According to DD-PBE0 on HSE06 geometries, a lutetium–carbon defect pair (Lu_Hf–C_O) in monoclinic HfO2 (P2_1/c) (charge 0, spin 1/2, on the O site with 3 Hf at a mean 2.08 Å, about C1 symmetry, nucleus: Hf with 7 O at 2.05 to 2.22 Å, 3.07 Å from the atom with the most spin) (remark: the isotropic part lacks core polarization) has an isotropic hyperfine coupling constant of ¹⁷⁷Hf of 11.0 MHz and an axial part (A∥ − A_iso)/2 of the ¹⁷⁷Hf hyperfine tensor of 0.86 MHz.